Simulation summary

Ru substituting for Fe in CuFeI4 (C2) (1 in 6) was studied in BEEF-vdW (remark: doubtful: a missing or small moment may come from starting with too little spin, or none), where its net spin magnetization integrated over the cell equals 3.999 μ_B. Within DFT-PBEsol, neutral antisite Li on the Si sublattice in Li2In2SiS6 (Cc, monoclinic) (44-site supercell) is found to have a net spin magnetization integrated over the cell of 1 μ_B and a maximum site-projected spin moment of 0.173 μ_B. Bi replacing W in SrWO4 (strontium tungsten oxide) (C2/c, monoclinic) (substituted fraction x = 1/4) was studied in HLE16, where its net spin magnetization integrated over the cell equals 0.999 μ_B and its maximum site-projected spin moment equals 0.326 μ_B. Within hybrid DFT (HSE06), a neutral P vacancy defect (site 1 of 6) in GaB2P3 (Cm, monoclinic) (24-site supercell) is found to have a net spin magnetization integrated over the cell of 1 μ_B and a maximum site-projected spin moment of 0.308 μ_B. A neutral N vacancy defect (4-fold site) in Al3NP2 (P3m1, trigonal) (36-site supercell) was studied in MS0, where its net spin magnetization integrated over the cell equals 1.001 μ_B and its maximum site-projected spin moment equals 0.054 μ_B. Ru substituting for Al in AlN (F-43m) (12.5% Ru) was studied in DFT (r2SCAN) (remark: doubtful: the run may have ended in a false, metastable or unconverged electronic or spin state), where its net spin magnetization integrated over the cell equals 1 μ_B and its maximum site-projected spin moment equals 0.565 μ_B. Within r2SCAN+rVV10, Ga replacing vanadium in wakefieldite (yttrium vanadate) (substituted fraction x = 1/8) is found to have a net spin magnetization integrated over the cell of 2 μ_B and a maximum site-projected spin moment of 0.376 μ_B. Within r2SCAN+rVV10, Te substituting for Cl (2-fold site) in H4CdCN2OCl2 (P-1) (1 in 8) is found to have a net spin magnetization integrated over the cell of 1 μ_B and a maximum site-projected spin moment of 0.386 μ_B. Mn substituting for Cd (site 1 of 2) in Mg2BeCdS4 (R3m) (1 in 6) was studied in SOGGA, where its net spin magnetization integrated over the cell equals 4.999 μ_B and its maximum site-projected spin moment equals 4.179 μ_B. Within r2SCAN+rVV10, a neutral Sc vacancy defect (site 2 of 2) in Sc3GaAl2N6 (P-3m1, trigonal) (48-site supercell) (remark: doubtful: the moment doesn't fit the electron count, so bands are partly filled on this k-mesh) is found to have a net spin magnetization integrated over the cell of 2.33 μ_B and a maximum site-projected spin moment of 0.213 μ_B. P substituting for O (site 1 of 3) in NaPb2O6I (P21/c) (1 in 24) was studied in DFT (r2SCAN), where its net spin magnetization integrated over the cell equals 1 μ_B and its maximum site-projected spin moment equals 0.395 μ_B. In substituting for Cd (site 1 of 3) in Mg2Cd3ZnS6 (P3m1) (1 in 12) was studied in DFT (LDA) (remark: doubtful: the moment doesn't fit the electron count, so bands are partly filled on this k-mesh), where its net spin magnetization integrated over the cell equals 0.564 μ_B and its maximum site-projected spin moment equals 0.164 μ_B. Pd replacing P (site 4 of 4) in β-zinc diphosphide (P21/c, monoclinic) (6.25% Pd doping) was studied in r2SCAN+D3(BJ)-ATM (remark: doubtful), where its net spin magnetization integrated over the cell equals 0.333 μ_B and its maximum site-projected spin moment equals 0.059 μ_B. Al replacing Cd in CsCdBiBr6 (P312, trigonal) (substituted fraction x = 1/6) was studied in DFT (r2SCAN), where its net spin magnetization integrated over the cell equals 1 μ_B and its maximum site-projected spin moment equals 0.150 μ_B. Within DFT-PBEsol, neutral Cu in an interstitial position in RbCrSe2 (R3m, rhombohedral) (28-site supercell) is found to have a net spin magnetization integrated over the cell of 22 μ_B and a maximum site-projected spin moment of 2.890 μ_B. Fe replacing Mn in Cu4MnTe4 (I-42m, tetragonal) (substituted fraction x = 1/4) was studied in sX-LDA, where its net spin magnetization integrated over the cell equals 14.81 μ_B and its maximum site-projected spin moment equals 4.594 μ_B. Within DFT-PBEsol, a neutral U vacancy defect in CsUZrTe5 (Pmma, orthorhombic) (32-site supercell) (remark: doubtful) is found to have a net spin magnetization integrated over the cell of 3.442 μ_B. Within r2SCAN+rVV10, Pb replacing Nb in ilmenite lithium metaniobate (substituted fraction x = 1/8) is found to have a net spin magnetization integrated over the cell of 1 μ_B and a maximum site-projected spin moment of 0.164 μ_B. Pd replacing Sc in thortveitite-type scandium pyrosilicate (substituted fraction x = 1/8) was studied in LDA+U, where its net spin magnetization integrated over the cell equals 0.999 μ_B and its maximum site-projected spin moment equals 0.585 μ_B. Within DFT-PBEsol, Sn replacing Sc (4-fold site) in Sc3Al3N2O6 (C2/m, monoclinic) (substituted fraction x = 1/6) (remark: doubtful) is found to have a net spin magnetization integrated over the cell of 0.125 μ_B and a maximum site-projected spin moment of 0.018 μ_B. A neutral O vacancy (next to 5 Mg and 1 Ni) in Mg6CoNiO8 (P4/mmm) (32-atom cell) was studied in EV93 (remark: doubtful: the moment doesn't fit the electron count, so bands are partly filled on this k-mesh), where its net spin magnetization integrated over the cell equals 9.319 μ_B and its maximum site-projected spin moment equals 2.586 μ_B. Se replacing S (site 2 of 3) in Cr5S8 (C2/m, monoclinic) (substituted fraction x = 1/16) was studied in HISS (remark: not the ground state), where its net spin magnetization integrated over the cell equals 28 μ_B and its maximum site-projected spin moment equals 3.048 μ_B. B substituting for Be in BeCN2 (I-42d) (1 in 12) was studied in DFT (r2SCAN), where its net spin magnetization integrated over the cell equals 1 μ_B and its maximum site-projected spin moment equals 0.075 μ_B. A neutral Nb interstitial in VNbMo2O10 (P4mm, tetragonal) (28-site supercell) was studied in HSE03, where its net spin magnetization integrated over the cell equals 3 μ_B and its maximum site-projected spin moment equals 1.423 μ_B.